We ran PET-OMat-S (machine-learned potential) on the (110) Ni3CoSc4 surface (P4/mmm) (4.4 Å thick film) and found that its surface formation energy is 1.2 J/m². We ran r2SCAN on CrPt5 (P-62m) and found that its calculated density is 18.75 g/cm^3, its average nearest-neighbor distance ⟨d_NN⟩ is 2.745 Å, its length of lattice vector a is 4.759 Å, its c is 4.638 Å and its mean separation ⟨d⟩ between platinum and its 12 closest neighbors is 2.779 Å. We ran PBEsol on the Co_Cu defect in CuMoWNb (F-43m) (substitution level 1/8) and found that its substitution energy is -0.6 eV. We ran PET-OMat-S (machine-learned potential) on Ta2ZrN (P4/nmm) and found that its average volume per atom is 16 Å3/atom. We ran r2SCAN on the (100) Cu5Co2 surface (C2/m) (8.2 Å thick film) and found that its surface formation energy is 2.0 J/m². When the (010) Al2Ga3PAs4 surface (Cm) (6.0 Å thick film) is calculated with PBEsol, the ionization energy is 5.2 eV. When Bi substituting for Ir (site 2 of 2) in TaIr (Pmma) (1 in 12) is calculated with PET-OMat-S (machine-learned potential), the substitution energy is 3.4 eV. We ran LAK on the Vac_Rb^0 defect in Rb3OI (P63/mmc) (30-atom host supercell) and found that its total spin magnetic moment of the cell is 1 Bohr magnetons and its maximum spin magnetic moment on a single atom is 0.297 Bohr magnetons.